formula	space group	case	method	remark	result
AlSb	F-43m	30° Shockley partial, Burgers vector 1/6⟨112⟩, line along ⟨110⟩, glide plane (111), core structure: glide set, with its core atoms paired along the line, dipole array with cores 21 Å apart	r²SCAN	not checked against measurements	smallest bond angle (at the Al core) 86 degrees; largest bond angle (at the Al core) 129 degrees; lowest change in an atom's Voronoi volume from the bulk (at the Al core) -4.9 %; highest change in an atom's Voronoi volume from the bulk (at the Al core) 9.4 %
indium nitride (InN)	P6₃mc	screw-type threading dislocation, Burgers vector [0001], line along [0001], core structure: double 6 ring, with its middle columns unbonded, dipole array with cores 21 Å apart	r²SCAN	not checked against measurements; the cell has little or no gap, so it may not be converged	smallest bond angle (at the core) 75 degrees; largest bond angle (at the core) 136 degrees
CdTe	F-43m	perfect 60° dislocation, Burgers vector 1/2⟨110⟩, line along ⟨110⟩, glide plane (111), lowest core structure found, dipole array with cores 22 Å apart	r²SCAN	not checked against measurements	smallest bond angle (at the Te core) 83 degrees; largest bond angle (at the Te core) 136 degrees; lowest change in an atom's Voronoi volume from the bulk (at the Te core) -5.6 %; highest change in an atom's Voronoi volume from the bulk (at the Te core) 16.9 %
silicon carbide (SiC)	F-43m	30° Shockley partial dislocation, Burgers vector 1/6⟨112⟩, line along ⟨110⟩, glide plane (111), core structure: glide set, with its core atoms paired along the line, dipole array with cores 15 Å apart	r²SCAN	not checked against measurements	smallest bond angle (at the Si core) 91 degrees; largest bond angle (at the Si core) 124 degrees; lowest change in an atom's Voronoi volume from the bulk (at the Si core) -4.6 %; highest change in an atom's Voronoi volume from the bulk (at the Si core) 11.9 %
zinc sulfide (ZnS)	F-43m	interstitial-type Frank partial dislocation, b = 1/3⟨111⟩, line direction ⟨110⟩, stacking fault on (111), lowest-energy core structure found, dislocation dipole array with core separation 19 Å	r²SCAN	not checked against measurements	smallest bond angle (at the Zn core) 72 degrees; largest bond angle (at the Zn core) 154 degrees; lowest change in an atom's Voronoi volume from the bulk (at the Zn core) -8.8 %; highest change in an atom's Voronoi volume from the bulk (at the Zn core) 8.5 %
gallium antimonide (GaSb)	F-43m	vacancy-type Frank partial dislocation, b = 1/3⟨111⟩, line direction ⟨110⟩, stacking fault on (111), lowest-energy core structure found, dislocation dipole array with core separation 18 Å	r²SCAN	not checked against measurements	smallest bond angle (at the Sb core) 73 degrees; largest bond angle (at the Sb core) 149 degrees; lowest change in an atom's Voronoi volume from the bulk (at the Sb core) -5.6 %; highest change in an atom's Voronoi volume from the bulk (at the Sb core) 16.4 %
boron phosphide (BP)	F-43m	vacancy-type Frank partial dislocation, b = 1/3⟨111⟩, line direction ⟨110⟩, stacking fault on (111), lowest-energy core structure found, dislocation dipole array with core separation 13 Å	r²SCAN	not checked against measurements	smallest bond angle (at the P core) 56 degrees; largest bond angle (at the P core) 142 degrees; lowest change in an atom's Voronoi volume from the bulk (at the P core) -9.7 %; highest change in an atom's Voronoi volume from the bulk (at the P core) 29.1 %
zinc selenide (ZnSe)	F-43m	screw-oriented perfect dislocation, Burgers vector 1/2⟨110⟩, line along ⟨110⟩, core structure: shuffle set, in the middle of a six-membered ring, dipole array with cores 20 Å apart	r²SCAN	not checked against measurements	smallest bond angle (at the core) 90 degrees; largest bond angle (at the core) 132 degrees; lowest change in an atom's Voronoi volume from the bulk (at the core) -2.4 %; highest change in an atom's Voronoi volume from the bulk (at the core) 1.2 %
zinc oxide (ZnO)	P6₃mc	90° basal-plane Shockley partial, 1/3⟨1-100⟩(0001) slip system, line direction ξ = ⟨11-20⟩, lowest-energy core of those found, dipole supercell with cores 15 Å apart	r²SCAN	not checked against measurements; the cell has little or no gap, so it may not be converged	smallest bond angle (at the Zn core) 92 degrees; largest bond angle (at the Zn core) 128 degrees
boron arsenide (BAs)	F-43m	vacancy-type Frank partial dislocation, Burgers vector 1/3⟨111⟩, line along ⟨110⟩, fault plane (111), core structure: 5/7 ring, with every atom fourfold, dipole array with cores 14 Å apart	r²SCAN	not checked against measurements; the cell has little or no gap, so it may not be converged	smallest bond angle (at the As core) 83 degrees; largest bond angle (at the As core) 139 degrees